Simulation summary

Compound & Space group & Case & Functional & Remark & Result \\
\hline
A15 Nb$_{3}$Sb & - & uniaxial [001] strain of -3.6% & GGA-PBEsol & - & energy relative to the unstrained cell 21.76 meV/atom; uniaxial stress, positive in tension -11.29 GPa \\
rocksalt SrS & Fm$\bar{3}$m & +1.5% (111) biaxial strain & r2SCAN meta-GGA & - & energy relative to the unstrained cell 3.568 meV/atom; mean in-plane stress, positive in tension 1.344 GPa \\
HfSiC2 & R3m & +1% biaxial strain in the (0001) plane & GGA-PBEsol & - & energy relative to the unstrained cell 2.440 meV/atom; mean in-plane stress, positive in tension 3.220 GPa \\
YGa2 & P6/mmm & +2.4% biaxial strain in the (0001) plane & PET-OMAD-S (machine-learned potential) & - & energy relative to the unstrained cell 11.11 meV/atom; mean in-plane stress, positive in tension 3.020 GPa \\
B2NAs & P-4m2 & -2% biaxial strain in the (001) plane & PET-OMat-S (machine-learned potential) & - & energy relative to the unstrained cell 8.569 meV/atom; mean in-plane stress, positive in tension -6.879 GPa \\
cubic Li$_{2}$O & Fm$\bar{3}$m & -1% (001) biaxial strain & rigid-ion Morse (force field) & - & energy relative to the unstrained cell 0.887 meV/atom; mean in-plane stress, positive in tension -1.732 GPa \\
GaAs & - & -3% (111) biaxial strain & PET-OMat-S (machine-learned potential) & - & energy relative to the unstrained cell 19.70 meV/atom; mean in-plane stress, positive in tension -4.657 GPa \\
trigonal ordered Mg$_{0.5}$Zn$_{0.5}$O & P3m1 & uniaxial [0001] strain of +3% & rigid-ion Morse (force field) & - & energy relative to the unstrained cell 2.759 meV/atom; uniaxial stress, positive in tension 2.748 GPa \\
MgO & Fm-3m & +2% biaxial strain in the (110) plane & r2SCAN+rVV10 & - & energy relative to the unstrained cell 8.467 meV/atom; mean in-plane stress, positive in tension 7.781 GPa \\
rhombohedral AlBN$_{2}$ & R3m & uniaxial [0001] strain of +1% & PET-OMAD-S (machine-learned potential) & - & energy relative to the unstrained cell 1.508 meV/atom; uniaxial stress, positive in tension 5.991 GPa \\
rock-salt CaSe & Fm-3m & +1.5% uniaxial strain along [001] & MACE-MPA-0+D3(BJ) (machine-learned potential) & - & energy relative to the unstrained cell 1.969 meV/atom; uniaxial stress, positive in tension 1.596 GPa \\
Li2CaGeO4 & I-42m & +3% biaxial strain in the (001) plane & PET-OMat-S (machine-learned potential) & - & energy relative to the unstrained cell 7.898 meV/atom; mean in-plane stress, positive in tension 3.963 GPa \\
Nb & - & uniaxial [110] strain of -3% & GFN1-xTB (tight binding) & - & energy relative to the unstrained cell 4.900 meV/atom; uniaxial stress, positive in tension -3.145 GPa \\
rhombohedral KNbO3 & R3m & -2.25% biaxial strain in the (0001) plane, other dimensions held & RPBE & - & energy relative to the unstrained cell 11.39 meV/atom; mean in-plane stress, positive in tension -5.553 GPa \\
rhombohedral ordered Ge$_{0.5}$Si$_{0.5}$C & R3m & -2.4% (11$\bar{2}$0) biaxial strain & SevenNet-l3i5 (machine-learned potential) & - & energy relative to the unstrained cell 14.93 meV/atom; mean in-plane stress, positive in tension -8.593 GPa \\
D022 TiAl3 & I4/mmm & -2% uniaxial strain along [110] & EAM (force field) & doubtful: it relaxed to a cell whose proportions differ from the given one's by over 8% & energy relative to the unstrained cell 3.463 meV/atom; uniaxial stress, positive in tension -3.458 GPa \\
BeTe & F-43m & +1.5% biaxial strain in the (001) plane & PET-OMAD-S (machine-learned potential) & - & energy relative to the unstrained cell 3.068 meV/atom; mean in-plane stress, positive in tension 1.457 GPa \\
tetragonal Ge$_{2}$Si & I4$_{1}$/amd & (001) in-plane biaxial strain of +3%, no out-of-plane cell relaxation & Tersoff (force field) & - & energy relative to the unstrained cell 22.18 meV/atom; mean in-plane stress, positive in tension 5.113 GPa \\
Nb2AlC MAX phase & P63/mmc & -3% biaxial strain in the (10-10) plane & PET-OMat-S (machine-learned potential) & - & energy relative to the unstrained cell 29.07 meV/atom; mean in-plane stress, positive in tension -11.03 GPa \\
graphite (C) & P6$_{3}$/mmc & -1.2% (0001) biaxial strain & GFN1-xTB (tight binding) & - & energy relative to the unstrained cell 11.97 meV/atom; mean in-plane stress, positive in tension -19.23 GPa \\
AlAs & - & uniaxial [001] strain of +1.6% & PBE+D3 & - & energy relative to the unstrained cell 1.348 meV/atom; uniaxial stress, positive in tension 1.191 GPa \\
zincblende ZnO & - & +1.5% (001) biaxial strain & GGA-PBE & - & energy relative to the unstrained cell 1.060 meV/atom; mean in-plane stress, positive in tension 1.225 GPa \\
2H-Si & - & uniaxial [11$\bar{2}$0] strain of +0.8% & GGA-PBE & - & energy relative to the unstrained cell 0.660 meV/atom; uniaxial stress, positive in tension 1.294 GPa \\
W & - & (111) in-plane biaxial strain of +2%, no out-of-plane cell relaxation & GFN1-xTB (tight binding) & - & energy relative to the unstrained cell 26.22 meV/atom; mean in-plane stress, positive in tension 11.28 GPa \\